Sn5S6 (tin sulfide) [C2/m]; HSE06+D3; E_form -0.41 eV/atom
LaGaSe2 (lanthanum gallium selenide) [Pm]; HSE06+D3; E_form -1.65 eV/atom
rutile manganese(II) fluoride; r2SCAN; E_form -2.89 eV/atom [observed: formation enthalpy -803 kJ/mol (298 K)]
chalcopyrite CuGaTe2 [I-42d], no spin; r²SCAN+rVV10; E_form -0.32 eV/atom [observed: CuGaTe2 (I-42d): formation enthalpy -168.2 kJ/mol, or -0.4358 eV/atom]